{"formula": "α-cristobalite SiO₂(101) surface with 4.9 single silanol groups per nm²", "case": "C atom (in C2H7O3Si; bonded to 3 H and O; one of 2 alike) of the adsorbed product of the step O-Si(nPr)(OMe)2* + H2O → O-Si(OH)(OMe)2* + C3H8 (earlier: Si(nPr)(OMe)3 binds at O-H and loses OMe as MeOH), coverage 0.61 per nm²", "xc": "r2SCAN on r2SCAN+rVV10 geometries", "remark": "the product may have lower forms", "net Bader charge of the carbon atom in the ground state [e]": 0.45, "q_Bader(C) with the core hole (hole charge included) [e]": -0.56, "change in adsorbate Bader electron population from the ground state to the core-hole state (overestimates electron transfer)": 0.08}